DFT results

We ran r²SCAN on wurtzite-stannite copper cadmium germanium sulfide and found that its optical dielectric constant calculated with r2SCAN is 7.82. When ordered Ge0.5Si0.5 in P-3m1, No. 164 is calculated with r²SCAN, the mass density is 3.90 g/cc, the energy relative to the most stable decomposition products is 13 meV/atom and the cohesive energy is 4.26 eV/atom. We ran AMSET without the carriers' screening of phonons (r²SCAN's bands fitted to HSE06's, with spin-orbit coupling) on Ba3C4N2 in P21/c, No. 14 (temperature: 900, bands: hse06, carriers: electrons, doping: 19) and found that its Seebeck coefficient calculated with AMSET at 900 K and an electron concentration of 10¹⁹ cm⁻³ is -593 μV K⁻¹, its (S²σ)_max (n-type, T = 900 K, AMSET) is 4.3 μW/(cm K²), its peak n-type thermoelectric power factor S²σ at 900 K along the most favorable axis, from AMSET is 6.0 μW/(cm K²), its thermoelectric power factor (PF) anisotropy ratio, best/worst axis, with electron doping optimised for the best axis (AMSET, T = 900 K) is 3.5 and its maximum n-type thermoelectric figure of merit at 900 K for an assumed κL is 0.34. When WPt2O4 in C2/c, No. 15 is calculated with r²SCAN, the net magnetic moment μ is 0.00 Bohr magnetons per atom. We ran PBEsol on CdCa3 in P42/n, No. 86 and found that its heat of formation is -0.18 eV/atom. When VMoO5 in P4/n is calculated with r²SCAN+rVV10, the heat of formation is -2.36 eV/atom. We ran Meep, on r²SCAN on Al2LaSi2 in P-3m1, No. 164 and found that its wire-grid polarizer extinction ratio at 365 nm is 39.0 dB and its wire grid polarizer transmission (365 nm) is 63 %. When HgBa2O4 in I4/mmm, No. 139 is calculated with r²SCAN, the mass density is 7.43 g/cc, the energy relative to the most stable decomposition products is 154 meV/atom, the cohesive energy is 4.01 eV/atom and the DOS at the Fermi level is 0.13 per eV per atom.